Computed values

NaPCO (R3m) by DFT (LDA) → volume 18 Å³ per atom